Simulation summary

Q: What does GGA-PBEsol give for the (11-20) facet of Fe2AsI in P-6m2 (7.5-Å-thick slab) (remark: doubtful)?
A: The density of states within about 0.2 eV of the Fermi level is 0.944 states/eV per atom.

Q: What does r2SCAN+rVV10 give for a (111) film of LaBi3 (about 9 Å thick) (remark: doubtful)?
A: The density of states within about 0.2 eV of the Fermi level is 0.498 states/eV per atom.

Task: estimate the PBE+D3(BJ) result for HfNbS4 in P2/m.
Answer: density of states within about 0.2 eV of the Fermi level 0.391 states/eV per atom

Task: estimate the GGA-PBEsol result for the (11-20) facet of Ni2PAs in P-6m2 (3.5-Å-thick slab).
Answer: density of states within about 0.2 eV of the Fermi level 0.511 states/eV per atom

Task: estimate the GGA-PBE result for the (11-20) facet of TaSiC2 in R3m (9.6-Å-thick slab).
Answer: density of states within about 0.2 eV of the Fermi level 0.246 states/eV per atom

Task: estimate the PBE+D4 result for L12 AuAg3.
Answer: density of states within about 0.2 eV of the Fermi level 0.272 states/eV per atom

Q: What does vdW-DF-C09 give for the (11-20) facet of HfMoN2 in P-6m2 (8.9-Å-thick slab)?
A: The density of states within about 0.2 eV of the Fermi level is 0.608 states/eV per atom.

Q: What does GGA-PBE give for L10 NiPd?
A: The density of states within about 0.2 eV of the Fermi level is 1.671 states/eV per atom, the mean Fermi velocity is 2.715 10⁵ m/s, the spin polarisation near the Fermi level is -76.99 %, the shear modulus (Hill average) is 68.91 GPa, the Young's modulus (Hill average) is 182.9 GPa and the elastic constant C11 is 266.2 GPa.

Task: estimate the DFT-LDA result for TiAl4 in Immm.
Answer: density of states within about 0.2 eV of the Fermi level 0.671 states/eV per atom

Q: What does GGA-PBEsol give for the (11-20) facet of CoAg in P-6m2 (5.3-Å-thick slab)?
A: The density of states within about 0.2 eV of the Fermi level is 1.077 states/eV per atom, the spin polarisation near the Fermi level is -64.45 % and the largest spin moment on one atom is 1.791 μB.

Task: estimate the PW91 result for the (110) facet of NiCuAl2 in P4/mmm (8.2-Å-thick slab) (remark: doubtful).
Answer: density of states within about 0.2 eV of the Fermi level 0.364 states/eV per atom

Q: What does r2SCAN+SOC give for the (111) facet of ThTl3 in Pm-3m (5.5-Å-thick slab)?
A: The density of states within about 0.2 eV of the Fermi level is 0.823 states/eV per atom.